First-principles data

| formula | system | functional | remark | result |
|---|---|---|---|---|
| methylated amorphous SiO2 with 2.8 Si-CH3/nm² and 1.4 OH/nm² (model of SiOCH) | reaction [CO2]H* + RuO4 → [CO2]ORuO2(OH)* at a full inhibitor layer of HCOOH (bound by HCOOH + OH* → CHO2* + H2O; 1.4 per nm²), less one molecule per cell,, 1.45 nm² supercell | r2SCAN+rVV10 | one patch of a glass that a learned potential made; the slab may have a lower form | d(H–O) of the reacting pair at the TS 1.25 Å; d(C–O) of the reacting pair at the TS 2.12 Å; d(C–H) of the reacting pair at the TS 1.31 Å |
| alpha-Al | Hf(Al) center | r2SCAN meta-GGA | the same calculation in PBEsol missed its lab check | principal value of the isotropic elastic dipole tensor, P (positive = expansive) 4.2 eV |
| a-SiN:H with 20 at.% H (Si44N62H26 model) | one NH3 molecule | r2SCAN+rVV10 | not checked against measurements; the glass is a bond-switching model; for the intact gas, which may also react with the glass; in some cells counted from a lower form of the glass | E(host + gas) − E(host) − E(free gas) at the most stable site (median of 5 cells) -0.82 eV; median solution energy over 5 cells with zero-point correction (most favourable site in each, relative to the free gas, negative if bound) -0.69 eV |
| fcc Cu(111)/MnP-type NiSi(010) interface | lower crystal first, 16:3 ratio of surface cells, max. strain 2.4%, 9° between close-packed directions of adjacent crystals | PBEsol + Landauer transport | the same calculation in r2SCAN missed its lab check on sharp joins of pure metals; an idealized interface | RA 0.759 fΩ m²; 1 − T̄ for electrons incident from the lower Cu (T̄ = mean transmission probability) 56.2 %; mean backscattering probability for electrons from the upper NiSi 17.9 %; G/A (Landauer) 0.4884 ×10¹⁵ S/m² |
| C in place of one Sc atom 2.6 Å below the Sc-terminated ScSi(010) surface | axes c < a < b, C relaxes off the site | r2SCAN+rVV10 on rescaled rev-vdW-DF2 geometries | the same calculation in rev-vdW-DF2 missed its lab check on pure metals; run without spin, though it may be magnetic; metastable, as the impurity lies lower away from the site | C-on-Sc formation energy E_form (chemical potentials: gas-phase CH4 − 2 H2 for C, elemental solid for Sc) 5.99 eV |
| a-InGaO (In:Ga = 1:2) | O atom (bonded to 3 Ga; to 1 In and 3 Ga without the defect; 2.77 Å from the defect) at an O vacancy holding one H (charge -1; as H on metal; the missing O was bonded to 1 In and 3 Ga; nearest metals In at 2.0 Å, Ga at 2.1 Å, Ga at 2.2 Å, Ga at 2.4 Å and Ga at 3.2 Å) | r2SCAN meta-GGA | such values missed their lab check; a learned potential made the glass; metals trap two of the electrons, and in HSE06 such forms are almost never as stable as charge +1 | electric quadrupole coupling constant C_Q of the O-17 nucleus 3.68 MHz; asymmetry η_Q of the quadrupole coupling tensor 0.67 |
| amorphous In-Ga-Zn oxide (In:Ga:Zn = 1:3:2) | In atom (bonded to 6 O; 2.82 Å from the defect) at an O vacancy holding two H (charge +2; as one H on metal and a hydroxyl; the missing O was bonded to 1 In, 1 Ga and 2 Zn; nearest metals Ga at 1.7 Å, Zn at 2.1 Å, Zn at 2.3 Å, In at 2.8 Å and Ga at 3.5 Å) | r2SCAN meta-GGA | not checked against measurements; a learned potential made the glass; without the cell's charged background, about 0.2 eV higher per unit of positive charge; with the core hole its sign may differ | initial-state In 1s core-level shift (CLS) from the mean In binding energy in the defect-free film 0.17 eV; In 1s binding energy shift in the initial-state approximation, relative to the same atom without the defect 0.02 eV |
| clean W(110) surface | C atom (bonded to 3 H and N; one of 8 alike) of intact adsorbed Hf(NMe2)4, adsorbate coverage of 0.88 per nm² | PBEsol ΔSCF on r2SCAN+rVV10 geometries | not checked against measurements; at best metastable, as a reacted form is lower; the hole is probably overscreened in this small cell; a charge-transfer final state, so the main line may lie higher | chemical shift of the carbon 1s binding energy relative to C with 3 H and one N as neighbours in TDMAH vapour, with the surface's pre-adsorption work function added 0.34 eV |